Calculated properties

We ran r²SCAN+rVV10 on cubic Fe3O4(100) on fcc Pd(100) and found that its work of separation per unit area is 2.22 J m-2, its shortest distance across the interface is 2.42 Å and its contact potential difference Φ(Fe3O4) − Φ(Pd) is -1.27 eV.